surface-hydroxylated α-Al<sub>2</sub>O<sub>3</sub>(0001) with bridge-bonded OH at an areal density of 15.3 nm⁻², band of the wag of CH2 bonded to two C (one mode per cell) at the reacting site after the step O-H* + Si(nPr)Cl3 → O-Si(nPr)Cl2* + HCl, 1.4 nm² cell
functional: r²SCAN+rVV10
remark: not checked against measurements; the product may have lower forms
absolute IR intensity A per cell (E-field perpendicular to the surface): 0.2 km/mol

bulk MnCl<sub>2</sub> crystal [R-3m], etch reaction MnCl2(s) + 2 PF3(g) → MnCl2(PF3)2(g)
functional: r²SCAN+rVV10
overall ΔE per removed atom: 1.51 eV

LaAlO<sub>3</sub> (amorphous), reaction La-O + H2 → La-H + H-O of one molecule with one La-O bond, at one 2.22 Å bond picked for a low product, with the attacked La bonded to 6 O, and the leaving O to 3 La at angles of 118° and 127° to the bond
functional: r²SCAN+rVV10
remark: not checked against measurements; a learned potential made the glass; the search is unsure in glasses with a metal
ΔE(free molecule + empty glass → pre-reaction complex): 0.06 eV

amorphous InGaZnO_x (In/Ga/Zn molar ratio 3/2/1), Ga atom (bonded to 4 O; 3.88 Å from the defect) at an O vacancy (charge +2; the missing O was bonded to 1 In, 1 Ga and 1 Zn; nearest metals In at 2.2 Å, Ga at 2.5 Å, Zn at 2.7 Å, Zn at 2.7 Å and In at 3.5 Å)
functional: r²SCAN
remark: such values missed their lab check; a learned potential made the glass
C_Q (e²qQ/h) of ⁷¹Ga: -10.9 MHz
quadrupolar asymmetry parameter η<sub>Q</sub>: 0.86